First-principles data

DFT (r2SCAN) run on monoclinic Cd2Pb2P3Sb (space group C2, #5) finished: density ρ = 6.068 g/cm³, mean distance to the closest neighbouring atom = 2.621 angstrom, unit-cell edge length a = 13.72 angstrom, b lattice parameter = 6.138 angstrom, cell parameter along the c axis = 6.197 angstrom, β (conventional cell) = 116.5 degrees
vdW-DF2 run on tetragonal GaAl2BN4 (space group I-42m, #121), (001)-plane biaxial strain: -3% finished: E_strain = 20.88 meV/atom, mean in-plane normal stress in the tension-positive convention = -11.64 GPa
DFT (r2SCAN) run on monoclinic Ge2SSe3 (space group C2/m, #12) (remark: doubtful: so small a gap may close between the k-points) finished: calculated band gap = 0.02 eV
BLYP run on tetragonal SrHgF4 (space group P4/mmm, #123), with the lattice vectors of CaHgF4 finished: calculated minimum direct band gap = 2.850 eV